First-principles data

Q: What does HSE06 with spin–orbit coupling give for hexagonal Na3Bi in P63/mmc?
A: The thermopower S (undoped, a direction, 300 K) is -25 μV/K and the undoped c-axis Seebeck coefficient at 300 K is -64 μV/K.

Q: What does HSE06 with spin–orbit coupling give for rhombohedral InPb8Rb5 in No. 166?
A: The thermopower S (undoped, a direction, 900 K) is -28 μV/K and the undoped c-axis Seebeck coefficient at 900 K is -102 μV/K.

Task: estimate the HSE06 with spin–orbit coupling result for LaSe2 in P21/c.
Answer: undoped Seebeck coefficient along the best-conducting direction at 300 K 598 μV/K

Task: estimate the HSE06 with spin–orbit coupling result for orthorhombic AsMgSbSr2 in No. 36.
Answer: Seebeck coefficient at zero doping and T = 600 K -401 μV/K

Task: estimate the HSE06 with spin–orbit coupling result for monoclinic LaP3Si in No. 14.
Answer: undoped Seebeck coefficient along the best-conducting direction at 600 K -670 μV/K, undoped Seebeck coefficient along the best-conducting direction at 900 K 201 μV/K, S (undoped, second-best conducting axis, 600 K) 401 μV/K and thermopower S at 600 K (undoped, direction of third-highest electrical conductivity) -900 μV/K

Q: What does HSE06 with spin–orbit coupling give for Cu2HgGeSe2S2 in Fmm2?
A: The Seebeck coefficient at zero doping and T = 600 K is -480 μV/K and the Seebeck coefficient at zero doping and T = 900 K is -308 μV/K.

Task: estimate the HSE06 with spin–orbit coupling result for monoclinic InSe2 in No. 12.
Answer: undoped Seebeck coefficient along the best-conducting direction at 600 K -25 μV/K

Q: What does HSE06 with spin–orbit coupling give for tetragonal AgCdCuSe4Sn in No. 82?
A: The thermopower S (undoped, a direction, 300 K) is -709 μV/K, the thermopower S (undoped, a direction, 600 K) is -362 μV/K, the thermopower S (undoped, a direction, 900 K) is -237 μV/K, the undoped c-axis Seebeck coefficient at 300 K is -744 μV/K, the undoped c-axis Seebeck coefficient at 600 K is -355 μV/K and the undoped c-axis Seebeck coefficient at 900 K is -222 μV/K.

Task: estimate the HSE06 with spin–orbit coupling result for orthorhombic AgBaSSe2Y in No. 63.
Answer: thermopower S (undoped, a direction, 900 K) -402 μV/K, b-axis Seebeck coefficient αb (undoped, T = 900 K) -66 μV/K and undoped c-axis Seebeck coefficient at 900 K -161 μV/K

Task: estimate the HSE06 with spin–orbit coupling result for rhombohedral GeInSe in No. 166.
Answer: undoped c-axis Seebeck coefficient at 600 K 28 μV/K

Task: estimate the HSE06 with spin–orbit coupling result for tetragonal SeTl.
Answer: thermopower S (undoped, a direction, 300 K) -93 μV/K

Q: What does HSE06 with spin–orbit coupling give for tetragonal La4N5Y in No. 79?
A: The Seebeck coefficient at zero doping and T = 600 K is -322 μV/K and the Seebeck coefficient at zero doping and T = 900 K is -252 μV/K.

Q: What does HSE06 with spin–orbit coupling give for tetragonal Ba2Ca2SSb2 in No. 139?
A: The undoped c-axis Seebeck coefficient at 900 K is 198 μV/K.

Task: estimate the HSE06 with spin–orbit coupling result for Ba5Sb2OSe in P4/mmm.
Answer: thermopower S (undoped, a direction, 600 K) 26 μV/K, thermopower S (undoped, a direction, 900 K) -4 μV/K, undoped c-axis Seebeck coefficient at 600 K -704 μV/K and undoped c-axis Seebeck coefficient at 900 K -458 μV/K

Q: What does r²SCAN with spin–orbit coupling give for LiSr2Si3 in Fddd (remark: The undoped crystal's own electrons and holes change the coefficient by 10 μV/K or more up to 10²⁰ per cm³ at 300 K, up to 10²⁰ at 600 K and up to 10²¹ at 900 K, and the second set's often at heavier doping and lower temperature too. Those values, of which some even have their sign reversed, hang on the gap, and on giving electrons and holes the same relaxation time. r2SCAN usually makes a gap too narrow)?
A: The b-axis Seebeck coefficient αb (undoped, T = 600 K) is -1 μV/K.

Task: estimate the HSE06 with spin–orbit coupling result for AgCuIn2Se4 in I-4.
Answer: thermopower S (undoped, a direction, 600 K) -499 μV/K, thermopower S (undoped, a direction, 900 K) -324 μV/K, undoped c-axis Seebeck coefficient at 600 K -480 μV/K and undoped c-axis Seebeck coefficient at 900 K -310 μV/K